compound & space group & system & method & result \\
\hline
Hg$_{3}$S$_{2}$Se & I$\bar{4}$m2 & (1 0 0) slab, 4.2 Å thick film & PBEsol & ionization energy 5.38 eV \\
Hf$_{3}$Ge$_{3}$N$_{8}$ & Imm2 & carbon dopant on a nitrogen site (next to 2 Ge and 2 Hf), dopant: C, 12.5% & PBE & net spin magnetic moment per cell 0.978 Bohr magnetons; largest on-site spin moment 0.273 Bohr magnetons \\